DFT results

formula  space group  system  method  result
In1 Ni1 Pd1 Zn1  F4̄3m  -  DFT-r2SCAN  lattice constant a 6.168 Å; density 9.773 g/cm³; mean distance to the nearest neighbour 2.671 Å; shortest distance between two atoms 2.671 Å
Nb1 Ti2  I4/mmm  (001)-oriented surface, 17.5 Å thick layer  DFT-r2SCAN  mean distance to the nearest neighbour 2.804 Å; distance between the film's outermost nuclei 16.00 Å; shortest distance between two atoms 2.784 Å
Au2 Se1 Si1 Sr1 Te3  P1  -  DFT-HSE06  formation energy -0.62 eV per atom
Mg2 Pt1 Sn1  P6₃/mmc  -  DFT-PBEsol  bulk modulus 92 GPa
Ti2Se3  R-3c  (11-20) surface, 12.5 Å film  DFT-r2SCAN  mean distance to the nearest neighbour 2.504 Å; distance between the film's outermost nuclei 11.81 Å; shortest distance between two atoms 2.416 Å
BaMgIn3  -  (100) film, about 7 Å thick, with Al for the outermost In  DFT (LDA)  density of states within about 0.2 eV of the Fermi level 0.678 states/eV per atom
ordered Ba₀.₂₅Sr₀.₅Ca₀.₂₅Te  P2/m  -  DD-r2SCANH  calculated widest gap near the Fermi level 2.886 eV; calculated gap between filled and empty levels 2.886 eV
ordered Sn₀.₆Ge₀.₄  Cm  Sb on the Sn site (SbSn) (site 6 of 6), on 1 of 18 sublattice sites  DFT-r2SCAN  density of states within about 0.4 eV of the Fermi level 0.409 states/eV per atom